DFT results

We ran r²SCAN on ordered Ba₃In₀.₅Ga₀.₅O₅ (#121) (remark: doubtful: the cell and its end members may not have kept one structure) and found that its excess enthalpy over a mechanical mixture of I4/mcm Ba₃GaO₅ and I4/mcm Ba₃InO₅ is 7.957 meV atom⁻¹.

We ran DD-PBE0 on NbVO₅ (niobium vanadium oxide) (#40) ((001) plane strained biaxially by +3.6%, remaining dimensions unchanged) and found that its calculated minimum direct energy gap is 4.499 eV.

We ran r²SCAN on B2PSb (R3m) (+1% uniaxial strain along [11-20]) and found that its a-axis lattice constant is 3.478 Å, its c is 34.04 Å, its density is 4.843 g/cc, its avg. NN distance r_NN is 2.052 Å, its shortest Sb–neighbor distance in the first coordination shell is 2.176 Å and its first-shell Sb bond distance (max.) is 2.292 Å.

We ran PBEsol on La₄N₃ (lanthanum nitride) (#221) and found that its ρ(300 K) is 46.8 micro-ohm cm.

When Cu2InScSe3S (P1) is calculated with PBEsol, the bulk elastic modulus is 66 GPa.

We ran PET-MAD-S 1.6 (machine-learned potential) on HgF₂ (mercuric fluoride) (#62) (remark: without LO-TO splitting) and found that its highest-frequency Γ mode without LO–TO splitting is 374 cm-1.

When Ti₈CO (#225) is calculated with LDA+U, the density of electronic states g(E) within roughly 0.4 eV on either side of the Fermi level is 1.067 states/eV per atom.

We ran HSE06 on YScCSe (P-6m2) (remark: doubtful) and found that its calculated bandgap energy is 0.31 eV.